Within PBE0@PBE, MoW<sub>2</sub>O<sub>9</sub> in No. 65 is found to have a calculated energy band gap of 2.45 eV.
Within HSE06@PBE, Al<sub>2</sub>GaInO<sub>6</sub> in No. 146 (uniaxial [0001] strain of -1.6%) is found to have a calculated energy band gap of 4.67 eV.
Within LDA, γ-SnF<sub>2</sub> ((001) plane strained biaxially by +2%) is found to have a calculated energy band gap of 3.04 eV.
MnPS<sub>3</sub> in No. 12 was studied in r²SCAN0, where its calculated energy band gap equals 3.76 eV. Experimentally, MnPS3 (C2/m) has a band gap of 3.0 eV (monoclinic).
Al<sub>2</sub>PAs in No. 156 ((0001) plane strained biaxially by +1%) was studied in HSE06@PBE, where its calculated energy band gap equals 2.05 eV.
PbAs in No. 187 was studied in PBEsol, where its calculated energy band gap equals 0.00 eV.
Within PBEsol, ScMg<sub>4</sub>RbAs<sub>4</sub> in No. 10 ((001) plane strained biaxially by +2%) is found to have a calculated energy band gap of 0.47 eV.
Within LDA, a two-dimensional (2D) nanosheet of HfWTe<sub>4</sub> is found to have a calculated energy band gap of 0.00 eV.